Simulation summary

## bare W(110), one impact of a neutral 50 eV Ar atom, incident along the normal, aimed at a point 0.1 Å from the middle of the widest gap between the top atoms, on a line that passes 1.57 Å from W at the top and 1.73 Å from W at the top, slab at 0 K
r2SCAN molecular dynamics results
remark: one trajectory, not a mean
kinetic energy of the atoms that stay (at the run's end, after 633 fs): 10.37 eV
gain in potential energy (at the run's end, after 633 fs): 11.70 eV
energy carried off by the damping that stands for the surrounding solid (at the run's end, after 633 fs): 19.05 eV

## initially bare Cu(111), after adding 9.1 Cl per nm², one impact of a neutral 35 eV Ar atom, incident along the normal, aimed at a point 0.1 Å from the middle of the widest gap between the top atoms, on a line that passes 0.09 Å from Cu 0.5 Å below the top and 1.39 Å from Cu 2.5 Å below the top, slab at 0 K
r2SCAN molecular dynamics results
remark: the adsorbed layer starts crowded, so much of this may come from its strain's release; collision chains can meet their periodic images in this cell; one trajectory, not a mean
kinetic energy of the atoms that stay (at the run's end, after 537 fs): 4.87 eV
gain in potential energy (at the run's end, after 537 fs): 6.78 eV
energy carried off by the damping that stands for the surrounding solid (at the run's end, after 537 fs): 19.88 eV

## initially adsorbate-free p(2×2) asymmetric-dimer Si(100) slab with Cl added at an areal density of 13.5 nm⁻², one impact of a neutral 25 eV Ar atom, incidence along the surface normal, lateral distance 1.76 Å to the Cl atom 2.7 Å below the top and 1.50 Å to the Si atom 7.7 Å below the top, slab temperature 0 K
r2SCAN molecular dynamics results
remark: one trajectory, not a mean
kinetic energy of the atoms that stay (at the run's end, after 732 fs): 4.75 eV
gain in potential energy (at the run's end, after 732 fs): 5.97 eV
energy carried off by the damping that stands for the surrounding solid (at the run's end, after 732 fs): 13.01 eV